Calculated properties

compound	space group	method	electric field gradient V_zz at In [×10²¹ V/m²]	EFG asymmetry parameter η at the In site	magnitude of C_Q(In) [MHz]	highest pure quadrupole resonance frequency of indium [MHz]	electric field gradient V_zz at Te [×10²¹ V/m²]	EFG asymmetry parameter η at the Te site
InTeS2	No. 166	r²SCAN+rVV10	0.82	0.00	15.3	2.54	84.7	0.00